B2 RuGa [Pm-3m] | r2SCAN | density of states within about 0.2 eV of the Fermi level 0.844 states/eV per atom | mean Fermi velocity 5.028 10⁵ m/s